DFT results

| compound | symmetry | case | theory | remark | result |
|---|---|---|---|---|---|
| CrMo3Ru2 | R-3m, No. 166 | biaxial ε_∥ = -2.4%, (11-20) plane | HISS | - | computed bandgap 0.00 eV |
| Na3ZnF6 | C2/m, No. 12 | - | GGA-PBEsol | - | E_f -2.32 eV atom⁻¹ |
| AgAuAlGaSe4 | I-4, No. 82 | - | HISS+SOC | - | computed bandgap 1.66 eV |
| Cu2STe | R3m | - | r2SCAN+SOC | doubtful: it includes the strain energy of another functional's geometry | E_f -0.15 eV atom⁻¹ |
| BaSrAg2Te2F2 | P4mm, No. 99 | - | GGA-PBEsol | - | K_0 51 GPa |
| Cu2CdSnTe4 | I-42m | +2.25% uniaxial strain along [100], other dimensions held | PET-MAD-S 1.6 (machine-learned potential) | - | strain energy per atom 2.793 meV per atom; uniaxial stress (tension positive) 1.321 GPa |
| Be2Zn3CdSe4Te2 | P1, No. 1 | - | LDA | doubtful: it includes the strain energy of another functional's geometry | E_f -0.54 eV atom⁻¹ |
| AuAsTe4 | C2/m | -0.75% uniaxial strain along [100] | GGA-PBEsol | - | cell parameter a 12.50 Å; unit-cell parameter b 4.226 Å; unit-cell parameter c 7.088 Å; D_calc 8.318 g/cm³; average nearest-neighbor distance ⟨d_NN⟩ 2.832 Å; shortest Au nearest-neighbour distance 2.810 Å |
| Mg4BiAsN6 | Cm, No. 8 | - | GGA-PBEsol | doubtful | total (electronic + ionic) dielectric constant 10.7 |
| InGa2AlSb4 | P3m1, No. 156 | - | PBEsol+SOC | doubtful: it includes the strain energy of another functional's geometry | E_f -0.08 eV atom⁻¹ |
| Ca4MgZnP2As2 | Cm, No. 8 | - | HSE06 | - | computed bandgap 1.81 eV |
| Hg4S2SeTe | R3m, No. 160 | - | r2SCAN0 | - | computed bandgap 0.00 eV |
| Ca2BiSb2 | Immm, No. 71 | biaxial ε_∥ = +1.2%, (100) plane | PBEsol+D3(BJ) | - | cell volume per atom 28.3 Å^3/atom |
| BaBO3 | P1, No. 1 | pressure: 4.5 GPa | evGW0@r2SCAN | - | computed bandgap 5.78 eV |
| Li3PTeSe3 | Cm | -0.75% biaxial strain in the (100) plane | GGA-PBEsol | - | lowest Γ-point phonon frequency excluding acoustic modes (imaginary reported as negative) 36.65 cm^-1; relative permittivity ε_r (electronic contribution, averaged over directions) 6.364; mean long-wavelength refractive index 2.523 |
| Zr2S2SeTe | P3m1, No. 156 | - | BEEF-vdW | - | density of states N(E) averaged over approximately E_F ± 0.2 eV 0.273 states/eV per atom |